We ran PBEsol ΔSCF on r2SCAN+rVV10 geometries on a surface Co atom (bonded to 9 Co, and to I of the adsorbate; 0.1 Å above the adsorbate-free surface's top heavy atom; one of 2 alike) beside intact adsorbed EtI on pristine cobalt (0001) substrate (θ = 1.19 nm⁻²) (remark: its lab check passed, but had no case like this; its calibration, in a metal, may not carry over; at best metastable, as a reacted form is lower; about the mean of a spin-split line) and found that its E_B(Co 2p3/2) (E_F = 0, calibrated to one experimental line) is 778.16 eV.